Simulation summary

- HgIn4As4Se in R3m, calculated at 600 K: r²SCAN+rVV10 lattice thermal conductivity (kL) 1.2 W/(m K), κ_lat without phonon-isotope scattering 1.2 W/(m K), lattice thermal conductivity κL for 100 nm grains 1.0 W/(m K), phononic thermal diffusivity 0.82 mm²/s, isochoric heat capacity per unit volume 1.45 MJ/(m³ K), anharmonic phonon linewidth as a percentage of phonon frequency (weighted by heat capacity) 6.3